Simulation summary

zinc blende Ge0.5Si0.5 (F-43m, no. 216), interstitial B atom | DD-RSH-CAM (remark: the guest may have taken a host atom's site; this charge state isn't settled) | nearest-neighbour distance dNN of B (neighbour: Si), charge +1 2.05 Å